DFT results

ThSi2-type BaGe2 [I41/amd], (110) surface, 6.7 Å film
functional: GGA-PBEsol
theoretical band gap: 0.00 eV
lab value: bulk BaGe2 (orthorhombic, Pnma): band gap 1.0 eV

(100) IrNiSi2 surface [Pmn21], 5.2 Å film
functional: DFT-LDA
work function: 5.07 eV

Bi2SeTe2 [R3m], 2D sheet, 2 layers
functional: PBE+D3
theoretical smallest direct gap: 0.602 eV
lab value: Bi2SeTe2 (R-3m): band gap 0.3 eV (n-type)

CdZnCl4 [C2/m], 2D sheet, 2 layers
functional: HSE06@PBE
theoretical band gap: 5.32 eV

HfNbC2 [P4/mmm], neutral hafnium-on-niobium antisite defect, 32-atom cell
functional: r²SCAN
mean outward shift of the defect site's first shell of neighbours: 0.020 Å
largest shift of a host atom: 0.022 Å

HfZrGe2O8 [I-4]
functional: GGA-PBE
lattice constant a: 4.901 Å
lattice constant c: 10.64 Å
density: 7.054 g/cm³
mean distance to the nearest neighbour: 1.853 Å
mean distance from Ge to its 4 nearest neighbours: 1.795 Å

Ca6N2SbAs [Fm-3m], neutral O interstitial, 30-atom cell, from the pure elements
functional: GGA-PBE
defect formation energy: -2.41 eV

AlIn3N4 [P-43m]
functional: PBE+D2
volume: 14.2 Å³/atom